Task: estimate the HSE06+BSE result for ZnCN₂ (zinc cyanamide) (P6₃/mmc, no. 194).
Answer: binding energy of the first direct exciton 0.418 eV and 589 nm refractive index with excitonic contributions included 2.180

Q: What does HSE06+BSE give for AsOF (Cc) (at 2 GPa)?
A: The binding energy of the first direct exciton is 0.884 eV, the lowest bright exciton energy is 4.605 eV and the 589 nm refractive index with excitonic contributions included is 1.974.

Q: What does HSE06+BSE give for SiHI₃ (P6₃, no. 173) (2 GPa)?
A: The binding energy of the first direct exciton is 0.847 eV, the lowest bright exciton energy is 3.616 eV and the 589 nm refractive index with excitonic contributions included is 2.317.

Task: estimate the HSE06+BSE result for CH₆F₆N₃Sb (R3̄m, no. 166).
Answer: binding energy of the first direct exciton 1.327 eV and 589 nm refractive index with excitonic contributions included 1.568